Within r²SCAN+D3(BJ), a sheet of HfTiSe2Te2 [Pm] (2 layers) is found to have a density of states N(E) averaged over approximately EF ± 0.2 eV of 0.264 states/eV per atom.
NaZn2Ga2(100) surface [I4/mmm] (5.9 Å film) was studied in DFT (PBEsol), where its density of states N(E) averaged over approximately EF ± 0.2 eV equals 0.413 states/eV per atom.
Within DFT (r2SCAN), CoFe(11-20) surface [P-6m2] (4.9 Å film) (remark: doubtful) is found to have a density of states N(E) averaged over approximately EF ± 0.2 eV of 2.507 states/eV per atom.
Within r²SCAN+SOC, ThNiIn [P-62m] is found to have a density of states N(E) averaged over approximately EF ± 0.2 eV of 0.513 states/eV per atom.
Within DFT (PBEsol), FeB-type TiSi(100) surface (13.1 Å film) is found to have a density of states N(E) averaged over approximately EF ± 0.2 eV of 0.551 states/eV per atom.
Ru3Ga(0001) surface [P6_3/mmc] (8.7 Å film) was studied in BLYP, where its density of states N(E) averaged over approximately EF ± 0.2 eV equals 1.412 states/eV per atom, its degree of spin polarisation around EF equals 2.58 % and its maximum atom-resolved spin moment equals 0.213 Bohr magnetons.
The (001) surface plane of wilkmanite (Ni3Se4) (5.3 Å film) was studied in DFT (r2SCAN), where its density of states N(E) averaged over approximately EF ± 0.2 eV equals 0.753 states/eV per atom.
Within DFT (PBE), CoNiAl2(100) surface [Pmma] (8.1 Å film) is found to have a density of states N(E) averaged over approximately EF ± 0.2 eV of 0.471 states/eV per atom.
The (10-11) surface of hcp Rh [P63/mmc] (6.2 Å film) was studied in RPBE, where its density of states N(E) averaged over approximately EF ± 0.2 eV equals 1.785 states/eV per atom.
Within DFT (PBE), AgCu2Sn(100) surface [Pmn2_1] (8.9 Å film) is found to have a density of states N(E) averaged over approximately EF ± 0.2 eV of 0.286 states/eV per atom.
Within DFT (PBEsol), Ta2W2TiC5(110) surface [I4/mmm] (4.4 Å film) is found to have a density of states N(E) averaged over approximately EF ± 0.2 eV of 0.435 states/eV per atom.
A sheet of TiSnS4 [P2/m] (2 layers) was studied in DFT (LDA) (remark: doubtful), where its density of states N(E) averaged over approximately EF ± 0.2 eV equals 0.210 states/eV per atom.
A (10-10) slab of PtTe2 (about 10 Å thick, with Se for the outermost Te) was studied in DFT (PBEsol), where its density of states N(E) averaged over approximately EF ± 0.2 eV equals 0.627 states/eV per atom.
Within DFT (PBEsol), RuRhGa2(110) surface [Fm-3m] (4.2 Å film) is found to have a density of states N(E) averaged over approximately EF ± 0.2 eV of 1.271 states/eV per atom.
Within rev-vdW-DF2, W3Mo2(100) surface [C2/m] (19.2 Å film) is found to have a density of states N(E) averaged over approximately EF ± 0.2 eV of 0.669 states/eV per atom.
Cu3Ni(111) surface [Pm-3m] (6.1 Å film) was studied in DFT (PBE) (remark: doubtful), where its density of states N(E) averaged over approximately EF ± 0.2 eV equals 0.483 states/eV per atom.
AgCuIn6(110) surface [C2/m] (11.7 Å film) was studied in DFT (r2SCAN), where its density of states N(E) averaged over approximately EF ± 0.2 eV equals 0.390 states/eV per atom.
Within DFT (r2SCAN), the (110) surface of Re2AlB2 [Cmmm] (11.7 Å film) is found to have a density of states N(E) averaged over approximately EF ± 0.2 eV of 0.444 states/eV per atom.
VCo2Al(110) surface [Fm-3m] (8.0 Å film) was studied in DFT (r2SCAN) (remark: doubtful), where its density of states N(E) averaged over approximately EF ± 0.2 eV equals 0.544 states/eV per atom, its degree of spin polarisation around EF equals 8.62 % and its maximum atom-resolved spin moment equals 1.044 Bohr magnetons.
ScAg2Al(110) surface [Fm-3m] (9.2 Å film) was studied in DFT (PBE), where its density of states N(E) averaged over approximately EF ± 0.2 eV equals 0.560 states/eV per atom.
The (11-20) surface of PtAu [P-6m2] (8.3 Å film) was studied in DFT (r2SCAN) (remark: doubtful), where its density of states N(E) averaged over approximately EF ± 0.2 eV equals 0.736 states/eV per atom.
Within revPBE, B2 CoAl(110) surface [Pm-3m] (12.0 Å film) is found to have a density of states N(E) averaged over approximately EF ± 0.2 eV of 0.497 states/eV per atom.
A 2D slab of MoTe2 [P2_1/m] (2 layers) was studied in DFT (PBE), where its density of states N(E) averaged over approximately EF ± 0.2 eV equals 0.306 states/eV per atom.
FeCo2Ni2 [C2/m] was studied in DFT (r2SCAN), where its density of states N(E) averaged over approximately EF ± 0.2 eV equals 0.887 states/eV per atom, its degree of spin polarisation around EF equals -70.33 % and its maximum atom-resolved spin moment equals 2.863 Bohr magnetons.